Formula, Symmetry, Case, Theory, Isotropic ¹⁴N hyperfine coupling a [MHz], Axial ¹⁴N hyperfine coupling b (A∥ = a + 2b) [MHz], Quadrupole coupling eQVzz/h of ¹⁴N [MHz], Net spin on the atom (in its Voronoi cell) [electrons]
wurtzite AlN, P63mc, "interstitial N next to interstitial N, charge -1, spin 1/2, about C1 symmetry, nucleus: N with 4 Al at 1.82 to 1.95 Å, 2.39 Å from the atom with the most spin", PBEsol on HSE06 geometries, 6.84, 2.93, -1.07, 0.057